P2OS2 in C2/m, no. 12 / OFR2 (remark: doubtful: it includes the strain energy of another functional's geometry) / formation energy per atom: -0.4 eV per atom